Simulation summary

Task: estimate the r2SCAN+rVV10 result for Cs2P2S6 (Immm).
Answer: calculated electronic band gap 2.1 eV